Calculations on Al(acac)(CH3)2 adsorbed on Pt(111) (acac: acetylacetonate) with rev-vdW-DF2 (remark: a bond is so stretched that an adsorbate may be little more than its pieces; some starts fell apart, so it may be short-lived) yield a longest C-O bond length in the adsorbate of 1.37 Å.